DFT results

compound; symmetry; case; experiment; theory; remark; result
Ni4ZnO5; -; (001) film, about 7 Å thick ({110} on the underlying cubic axes), with Co for the outermost Ni; -; r2SCAN; doubtful: so small a gap may close between the k-points; computed electronic band gap 0.09 eV
In2Ga2S5Se; C2; neutral Va_S (site 1 of 3), 30-atom supercell, referenced to the pure elements; -; HSE06; doubtful: it includes the strain energy of another functional's geometry; energy of formation 1.36 eV
(11-20) BaNiCu2 surface; R3m; 8.3 Å slab; -; PBEsol; -; computed electronic band gap 0.00 eV
BaPt2P; I41/amd; neutral Pt_P, simulation box of 32 atoms; -; r2SCAN; -; "average outward relaxation of the first-neighbor shell around the defect 0.222 Å; maximum change in position of a host atom 0.285 Å"
K2InTiCl6; R-3; -; -; HSE06; -; net magnetization 0.10 μB per atom
Ni6ZnAl8; R-3; neutral Ni_Al (6-fold site), simulation box of 60 atoms; -; HSE06; -; electronic density of states near the Fermi level (within about 0.4 eV) 0.286 states/eV per atom
Ag2B2SSe3; P1; -; -; LDA; -; computed electronic band gap 1.63 eV
TiCrN; P4/nmm; -; -; PET-OMat-S (machine-learned potential); -; "elastic constant C44 124.4 GPa; Poisson's ratio (Hill) 0.243; longitudinal acoustic velocity (polycrystalline average) 8.484 km s⁻¹; transverse acoustic velocity v_T in polycrystalline form 4.943 km s⁻¹; θ_D from elastic constants 746.0 K"
YFeC; P42/mmc; La substituting for Y, 1 in 8; -; TM; -; "electronic density of states near the Fermi level (within about 0.4 eV) 0.784 states/eV per atom; degree of spin polarisation around E_F -30.13 %; total magnetic moment per cell 8.51 Bohr magnetons; largest local magnetic moment (spin contribution) 1.298 Bohr magnetons"
(001) TlFeBr3 surface; Pnma; 22.6 Å slab; -; LDA; doubtful: it includes the strain energy of another functional's geometry; E_surf 0.23 J/m²
Y3PdCu2; P4/mmm; neutral Va_Y (next to 4 Cu and 4 Pd), simulation box of 24 atoms; -; r2SCAN; -; "average outward relaxation of the first-neighbor shell around the defect 0.336 Å; maximum change in position of a host atom 1.061 Å"
AuInBi; C2/m; -; -; r2SCAN; -; electronic density of states near the Fermi level (within about 0.4 eV) 0.359 states/eV per atom
(010) NbVO5 surface; P21/m; 5.5 Å slab; -; HISS; -; computed electronic band gap 4.58 eV
(101) SrRuZnP surface; P4/nmm; 11.1 Å slab; -; PET-OMat-S (machine-learned potential); -; E_surf 0.65 J/m²
In4GaAsSb4; I-4m2; -; -; PBEsol; -; "VRH shear modulus G 22.66 GPa; modulus of elasticity (Hill average) 58.45 GPa; elastic constant C11 80.74 GPa; elastic constant C12 22.53 GPa; elastic constant C13 36.12 GPa; elastic constant C33 66.10 GPa"
AgBC4N4; P-43m; P_N, 1 out of 16; -; r2SCAN+D3(BJ); -; ΔE_sub 1.53 eV
(100) TiNi8 surface; I4/mmm; 3.7 Å slab; -; PBEsol+DMFT; -; "largest long-lived d-shell local moment in the paramagnetic state 0.529 Bohr magnetons; max. instantaneous d moment 1.625 Bohr magnetons; ratio of the quasiparticle effective mass to the band mass 2.567"
In7AlP2As6; Pmm2; Sb_P (next to 4 In), 1 out of 4; -; SOGGA11; -; ΔE_sub 0.77 eV
(110) Ru2CoCuAl4 surface; P4mm; 4.2 Å slab; -; PBEsol; -; workfunction 4.77 eV
(110) Mg3Sc4Hf surface; P4/mmm; 9.1 Å slab; -; r2SCAN; -; E_surf 1.22 J/m²
Ca2IrCuN; P4/mmm; neutral Va_N, simulation box of 30 atoms; -; HSE06; -; electronic density of states near the Fermi level (within about 0.4 eV) 0.289 states/eV per atom
(110) NH4At surface; P-43m; 12.3 Å slab; -; r2SCAN; -; electron affinity χ 2.26 eV
(110) Mg3VRh4 surface; P4/mmm; 4.3 Å slab; -; LDA; doubtful: it includes the strain energy of another functional's geometry; E_surf 1.94 J/m²
ScCu9Al2; C2/m; neutral Al-on-Cu antisite (7-fold site), 36-atom cell; -; r2SCAN+D3(BJ)-ATM; -; electronic density of states near the Fermi level (within about 0.4 eV) 0.427 states/eV per atom
WMoS2SeTe; P3m1; neutral Va_Mo (next to 6 Te), simulation box of 36 atoms; -; vdW-DF2; -; computed energy separation between the highest filled and lowest empty states 0.000 eV
(10-10) ScGaO3 surface; P63/mmc; 5.7 Å slab; -; PBEsol; -; ionisation energy 5.79 eV
EuCd2Sb2; P-3m1; neutral Cd_Eu, 30-atom supercell, referenced to the pure elements; -; SevenNet-l3i5 (machine-learned potential); -; energy of formation 2.37 eV
alpha-As2Te3; C2/m; Ga_As (6-fold site), 1 out of 12; undoped As2Te3 (C2/m): band gap = 1.0 eV (298 K); LAK; -; "computed largest energy gap near the Fermi level 0.367 eV; computed energy separation between the highest filled and lowest empty states 0.367 eV"
(001) Mg8AuAl2 surface; Immm; 21.4 Å slab; -; r2SCAN; -; E_surf 0.76 J/m²
Li3TaO4; P2/c; -; -; PBEsol; -; "lattice parameter along the a axis 5.105 Å; unit-cell parameter b 6.021 Å; c-axis length 5.102 Å"
MnCo3; P-6m2; -; -; HSE06; doubtful: it includes the strain energy of another functional's geometry; heat of formation 0.37 eV atom⁻¹
(100) K2NaI3 surface; Immm; 7.2 Å slab; -; PET-OMat-S (machine-learned potential); -; E_surf 0.17 J/m²